Task: estimate the HSE06 on r²SCAN geometries result for an O atom (neighbours In at 2.11 Å (which has 5 O), In at 2.15 Å (5 O), In at 2.19 Å (6 O); 2.65 Å from the defect) at an O vacancy with one H 2.0 Å away (charge 0; as H on metal; the missing O was bonded to 3 In and 1 Zn; the metals nearest to the vacant site are In at 1.9 Å, Ga at 1.9 Å, In at 2.5 Å, In at 3.0 Å and Zn at 3.0 Å) in non-crystalline In–Ga–Zn oxide with [In]:[Ga]:[Zn] = 4:1:1 (remark: a learned potential made the glass; the structure isn't a minimum in HSE06; it may ionize in a larger cell; this form is never the stable one in HSE06).
Answer: s-channel spin population in the atom's projector augmented-wave sphere 0.005 electrons and α minus β p-electron population in the atom's PAW sphere 0.070 electrons

Q: What does r²SCAN give for the Mg_Zr-Ge_Zr complex in monoclinic zirconium(IV) oxide (P2₁/c) (net charge -2 e) (remark: such values missed their lab check)?
A: The initial-state ΔE_B(O 1s), defective minus perfect crystal, for a single atom 3.0 Å from the defect centre (highest signed value of 3 site types there) is -0.20 eV, the O 1s binding energy shift from the defect-free crystal in the initial-state approximation, for one atom 3.3 Å from the defect centre (lower value of 2 site types at this distance) is -1.03 eV, the initial-state ΔE_B(O 1s) w.r.t. perfect crystal (one atom at r = 3.3 Å from defect center, higher-valued of 2 site types at this r) is -0.07 eV, the initial-state O 1s core-level shift ΔE_B with respect to the perfect crystal for the atom at 3.9 Å from the defect centre is -0.24 eV, the initial-state O 1s core-level shift ΔE_B with respect to the perfect crystal for the atom at 4.0 Å from the defect centre is -0.79 eV and the initial-state O 1s core-level shift ΔE_B with respect to the perfect crystal for the atom at 4.2 Å from the defect centre is -0.80 eV.

Q: What does PBE0-D3(BJ)//ωB97X-D3(BJ) give for the pre-reaction complex of the gas-phase protolysis Zr(CH₃O)₂Cl₂ + CH₃OH → Zr(CH₃O)₃Cl + HCl (calculated as a singlet) (remark: not checked against measurements)?
A: The relative enthalpy at 298 K (vs. separated reactants) is -62.1 kJ mol⁻¹.

Task: estimate the r²SCAN+rVV10 result for B3-type GaN with Sb at 16.7% cation-site occupancy (σ = 0, single SQS configuration, Ga₄₀Sb₈N₄₈).
Answer: effective coordination of Ga atoms 4.0, mean bond length of gallium atoms 1.959 Å, effective coordination of Sb atoms 3.4, mean bond length of antimony atoms 2.153 Å, effective coordination of N atoms 3.7 and mean bond length of nitrogen atoms 1.972 Å

Q: What does rev-vdW-DF2 give for Ir_3 cluster on Si(100)-(2×1) with H on both dimer atoms, one apiece (putative global minimum, including any reaction with the surface) (remark: the same calculation in r2SCAN+rVV10 missed its lab check; an atom lies within the surface; may include a change of the surface itself; it reacts with the surface, and a lower structure may well be missing)?
A: The energy gain per atom on clustering of isolated adatoms (positive if clustering is favorable) is 0.79 eV.

Q: What does r²SCAN+rVV10 give for the reaction SiH2Cl* → SiH2* + Cl* (decomposition of an adsorbed fragment; the group's Cl moves to a surface Si atom that is three or more bonds from its site, and its Si atom bonds to a surface Si atom that is two bonds from its site) at the two atoms of one dimer (Si-SiH2Cl and Si-Cl) on otherwise clean silicon (001) surface with 2×1 periodicity and a single phosphorus atom immediately below the reaction site (lateral cell area of 2.36 nm²) (remark: not checked against measurements; the reference surface relaxed to a lower form)?
A: The net energy change on reaction, ΔE is -0.97 eV.

Task: estimate the LAK on r²SCAN geometries result for an O atom (neighbours Zn at 1.97 Å (which has 4 O), Zn at 2.05 Å (4 O), Zn at 2.07 Å (4 O), In at 2.18 Å (3 O); 2.74 Å from the defect) at an O vacancy with one H 2.7 Å away (charge 0; as H on metal; the missing O was bonded to 1 In and 2 Zn; the metals nearest to the vacant site are In at 1.7 Å, Zn at 2.2 Å, Zn at 2.5 Å, Zn at 2.6 Å and Zn at 3.1 Å) in amorphous In-Zn mixed oxide with a molar In-to-Zn ratio of 1:5 (remark: not checked against measurements; a learned potential made the glass; this form is never the stable one in HSE06).
Answer: ¹⁷O a_iso -34.3 MHz, ¹⁷O HFC tensor principal value of least magnitude -21.3 MHz, intermediate-magnitude principal value of the ¹⁷O hyperfine tensor -21.4 MHz and ¹⁷O hyperfine principal value (largest in magnitude) -60.3 MHz

Task: estimate the ωB97M-V/SMD//B3LYP-D4 with 12 explicit outer waters result for the aqueous-phase ligand substitution step [Hf(HPO₄)(OH)₄(H₂O)]²⁻ + H₃PO₄ ⇄ [Hf(HPO₄)(H₂PO₄)(OH)₃(H₂O)]²⁻ + H₂O (ligand, in any protonation state: phosphate) (remark: not checked against measurements, and ωB97M-V/SMD's mean absolute error on binding constants is 2.5 log units).
Answer: base-10 logarithm of the equilibrium constant at 25 °C 6.4 and Δ_rG° at 25 °C -36.7 kJ mol⁻¹

Task: estimate the PBEsol result for layered hexagonal (held flat) AlN with Mg on 16.7% of the cation sites and Si on 16.7% of the cation sites (clamped to the wurtzite phase's (0001) plane at -1% biaxial strain, one quasi-random Al32Mg8Si8N48 cell) (remark: not checked against measurements).
Answer: a lattice parameter 3.095 Å and unit-cell dimension along the c axis 4.511 Å

Task: estimate the TASK result for substitutional N on an O site near the amorphous HfO₂/amorphous InGa₃Zn₂O₈ interface (site with 1 Ga, 1 Hf and 1 Zn neighbors in amorphous InGa₃Zn₂O₈, 0.6 Å away from interface 1) (remark: one site in one model; includes a wider rearrangement of the stack; not converged with the cell's size; the same calculation in HSE06 missed its lab check).
Answer: +3/+2 trap level above the valence band edge of amorphous InGa₃Zn₂O₈ 1.68 eV

Q: What does PBEsol give for a single Ta adatom on 3% biaxially tensile-strained Cu(100) (remark: the same calculation in r2SCAN+rVV10 missed its lab check on metal adatoms; the adatom is metastable, as it's lower once it enters or rearranges the surface; functionals disagree on its spin)?
A: The energy change on adsorbing an isolated atom on the surface (negative if bound) is -5.410 eV.

Q: What does HSE06 give for the Mn_In defect in wurtzite indium mononitride (remark: an unsure finite-size correction; a less sure level; a charge may not be stable; this method missed its lab check on levels)?
A: The zero-phonon line for hole capture in charge state +1 is 0.50 eV, the d_FC (hole capture, initial charge state +1) is 0.44 eV, the avg. phonon energy (h⁺ capture at q = +1) is 54 meV, the Huang–Rhys factor (lower bound) for hole capture in the +1 charge state is 8.1 and the classical hole capture barrier (q = +1) is 0.00 eV.

Q: What does PW6B95-D3(BJ)//ωB97X-D3(BJ) give for an intermediate structure in the gas-phase conversion of Mo(CO)₅ and GeH₄ into MoH(GeH₃)(CO)₅ by oxidative addition (spin multiplicity 1, containing both the breaking and the forming bonds) (remark: not checked against measurements)?
A: The relative enthalpy at 298 K (vs. separated reactants) is -73.4 kJ mol⁻¹.

Q: What does B3LYP-D4/C-PCM give for the second saddle point along the reaction path for Si–O bond rupture by H₃PO₄ in water-solvated Si(OH)₃-OSi(OH)₃ (cluster model for SiO₂) (2 further explicit waters, etchant at 1 mol/L, associative path; at this point: H transfer)?
A: The distance between the central Si and the leaving O is 1.849 Å and the magnitude of the imaginary wavenumber is 526 1/cm.

Q: What does RPBE//rev-vdW-DF2 give for the reaction Co(iPr-dad)2(g) + 2 SiH3N(CH3)2(g) → CoSi2(s) + 2 CH3NCH2(g) + 2 CH3CCH(g) + 3 C2H4(g) + 4 HCN(g) + 8 H2(g) (iPr-dad: 1,4-diisopropyl-1,4-diazabutadiene) (remark: this method missed its lab check, putting depositions too far uphill)?
A: The reaction energy (electronic) is 11.52 eV, the ΔG at 200 °C with each gas at 1 bar is -1.77 eV, the ΔG at 300 °C with each gas at 1 bar is -4.10 eV and the ΔG at 400 °C with each gas at 1 bar is -6.44 eV.

Q: What does harmonic transition-state theory on RPBE//rev-vdW-DF2 give for Si₂H₆_ads + F_ads → SiH₃SiH₂_ads + HF_ads on mixed Si/Ti-terminated C54-TiSi₂(131) (a < b < c) (remark: an adsorbate has partly split)?
A: The log10 of the reverse rate constant in s⁻¹ at 300 °C, per site at unit coverages is 3.0.

Task: estimate the r²SCAN+rVV10 result for a gain peak (mostly the antisymmetric deformation of CH3 bonded to Si) in the infrared difference spectrum (after less before, reacting groups only, field normal to the surface, 20 cm-1 line width) of the step SiH3CH3(g) → SiH2CH3* + H* (at the two atoms of one dimer (bare Si and bare Si)) on clean Si0.25Ge0.75(001)-2×1 (2.5 nm² cell) (remark: the product may have lower forms).
Answer: harmonic vibrational frequency 1443 1/cm

Task: estimate the rev-vdW-DF2 result for SiH(CH₃)₃ on the (0001) surface of ruthenium precovered with 11.8 fluorine atoms per nm² (lateral cell area: 1.02 nm²).
Answer: net Bader charge of the adsorbate 0.40 e, Δφ on adsorption -1.14 eV and top harmonic vibrational frequency of the adsorbed species 3074 1/cm

Q: What does r²SCAN+rVV10 give for the reaction Ni* + 2 Cl* + 2 PEt3(g) → NiCl2(PEt3)2(g) at the added Ni atom (originally bonded to 4 Cl) on NiCl2(10-14) with one added NiCl2 unit (1.44 nm² cell) (remark: not checked against measurements; another spin state is close in energy)?
A: The energy of the overall reaction per atom removed is -2.06 eV.

Q: What does RPBE ΔSCF on r²SCAN+rVV10 geometries give for a Si atom (in a molecule with no bond to the surface; bonded to 3 Cl and Si; one of 2 alike) of intact adsorbed Si2Cl6 on pristine Ir(111) (at a coverage of 0.98/nm²) (remark: not checked against measurements; at best metastable, as a reacted form is lower; a charge-transfer final state, so the main line may lie higher)?
A: The vacuum-referenced Si 2p3/2 binding-energy shift (work function of the adsorbate-free surface added) vs. gas-phase Si₂Cl₆ (Si bonded to 3 Cl and Si) is -1.09 eV.

Task: estimate the r²SCAN+rVV10 result for the reaction GeH3C4H9(g) → GeH2C4H9* + H* (dissociative adsorption) at neighbouring atoms of two dimers in one row (bare Ge and bare Ge) on clean Ge(001)-(2×1) (lateral cell area of 2.56 nm²) (remark: not checked against measurements; a state with two lone dangling bonds may have a lower, spin-polarized form).
Answer: reaction energy from separated reactants to product -1.76 eV

Q: What does transition-state theory on r²SCAN+rVV10 give for the reaction Si-Si + NH3 → Si-NH2 + H-Si of one molecule with one Si-Si bond in Si-rich hydrogenated amorphous silicon nitride (a-SiN:H, 13 at.% H, Si₅₂N₅₆H₁₆ supercell) (one selected 2.43 Å bond with a low TS, the attacked Si bonded to 3 N and 1 Si, the leaving Si bonded to 1 H, 2 N and 1 Si at 106°, 110° and 117° to the bond) (remark: not checked against measurements; the glass is a bond-switching model; other bonds change too; the highest of 2 saddles; leaves out any barrier to the bond's final parting; a higher saddle may lie on the way; no tunnelling or back reaction)?
A: The log10 of the attempt frequency in s⁻¹ at 900 °C, including the zero-point energy factor is 12.9.

Q: What does rev-vdW-DF2 on r²SCAN+rVV10 geometries give for one H2O molecule in glassy MgAl₂O₄ (lowest-energy site in one cell, centered 1.96 Å from the nearest atom of the pristine glass, shortest contact H–O 1.49 Å) (remark: not checked against measurements; a learned potential made the glass; for the intact gas, which may also react with the glass)?
A: The incorporation energy relative to the isolated gas species (negative if bound) is -0.29 eV.

Task: estimate the r²SCAN with semicore states result for an O atom (bonded to 2 In and 1 Ga at 1.81 to 2.24 Å) in non-crystalline In–Ga–Zn oxide with [In]:[Ga]:[Zn] = 2:3:1 (undefected host, quenched structure no. 8) (remark: such values missed their lab check; a learned potential made the glass).
Answer: oxygen-17 quadrupolar coupling C_Q 5.30 MHz

Q: What does r²SCAN give for InGaZnO4 (R3m) with Se on 1.56% of the O sites (7.7×10²⁰ cm⁻³) (crystal with Ga and Zn in separate layers, periodic array of neutral dopants, site beside 1 Ga and 3 Zn, at the undoped r2SCAN lattice, site symmetry 3m, no spin-orbit coupling) (remark: not checked against measurements; another form is close in energy, and other methods may prefer it)?
A: The dopant scattering strength for electrons 1.09 eV from the band edge at scattering vector 0.60 Å⁻¹, as rms matrix element times cell volume is 8 eV Å³.

Q: What does r²SCAN give for an O atom (neighbours Ga at 1.80 Å (which has 4 O), Ga at 1.95 Å (5 O), Ga at 2.12 Å (4 O); 2.65 Å from the defect) at an O vacancy holding one H (charge 0; as H on metal; the missing O was bonded to 1 In and 2 Ga; nearest metals Ga at 1.8 Å, Ga at 2.2 Å, In at 2.2 Å, Ga at 2.9 Å and Ga at 3.3 Å) in amorphous In-Ga mixed oxide with a molar In-to-Ga ratio of 1:5 (remark: a learned potential made the glass; it may ionize in a larger cell; this form is never the stable one in HSE06)?
A: The s-channel spin population in the atom's projector augmented-wave sphere is 0.004 electrons and the α minus β p-electron population in the atom's PAW sphere is 0.036 electrons.

Task: estimate the HSE06 on r²SCAN+rVV10 geometries result for a WSe₂ stack of 6 layers with layer stacking AbA BcB CaC AbA CaC BcB, sites lettered from the bottom (stacking written from the bottom layer up, anion sites capitalized) (remark: not checked against measurements).
Answer: contribution of layer 6 from the bottom to the valence band maximum 3 %, energy of the conduction band bottom at 0.56 of the Γ-to-K line with the top-side vacuum level set to zero -3.571 eV, layer-resolved CBM weight (layer 1, numbered bottom to top) 17 %, layer-resolved CBM weight (layer 2, numbered bottom to top) 31 %, layer-resolved CBM weight (layer 3, numbered bottom to top) 25 % and layer-resolved CBM weight (layer 4, numbered bottom to top) 14 %

Q: What does RPBE on r²SCAN geometries give for the Os_Ir defect in iridium(IV) oxide (IrO₂) (P4₂/mnm) (chemical-potential range limited by precipitation of the pure elements or by vacancies forming spontaneously, without other compounds as competing phases) (remark: not checked against measurements)?
A: The Os impurity formation energy in the Ir-rich limit, referenced to bulk Os is -0.52 eV and the Os impurity formation energy in the O-rich limit, referenced to bulk Os is -2.35 eV.

Q: What does r²SCAN give for Al₀.₆₇Sc₀.₃₃N:Y (16.7 cat%), layered hexagonal structure with the layers fixed flat (epitaxial constraint: wurtzite-phase (0001), biaxial strain 0%, single quasirandom configuration, Al₂₄Sc₁₆Y₈N₄₈) (remark: not checked against measurements)?
A: The a lattice parameter is 3.404 Å and the unit-cell dimension along the c axis is 4.668 Å.

Q: What does r²SCAN with semicore states give for an O atom (bonded to 2 Ga and 1 Zn at 1.83 to 1.96 Å) in amorphous Ga-Zn mixed oxide with a molar Ga-to-Zn ratio of 1:5 (undefected host, quenched structure no. 4) (remark: such values missed their lab check; a learned potential made the glass)?
A: The oxygen-17 quadrupolar coupling C_Q is 4.94 MHz.

Q: What does r²SCAN+rVV10 give for the band of the bend of CH bonded to two C and Ru (mixed with the C-C stretch of CH bonded to two C and Ru; wag of CH2 bonded to two C; the highest in wavenumber of 8 such; 2 modes per cell) at the reacting site after the step Ru(chd)(CO)3 → Ru(chd)(CO)2* + CO (chd = 1,3-cyclohexadiene) on α-cristobalite SiO2(101) with 4.9 single silanols per nm² (1.6 nm² cell) (remark: such values missed their lab check in r2SCAN+rVV10; the product may have lower forms)?
A: The lowest harmonic frequency in the band is 1411 1/cm and the harmonic wavenumber of the highest mode in the band is 1440 1/cm.

Task: estimate the DD-PBE0 on HSE06 geometries result for the Vac_In-N_O complex in bixbyite diindium trioxide (charge +1, spin 1/2, on the In site with 6 O at a mean 2.19 Å, about C1 symmetry, nucleus: In with 6 O at 2.15 to 2.33 Å, 3.49 Å from the atom with the most spin) (remark: this charge is never the stable one; the isotropic part lacks core polarization).
Answer: ¹¹⁵In isotropic hyperfine constant 19.3 MHz and b(¹¹⁵In) (A∥ = a + 2b) 1.93 MHz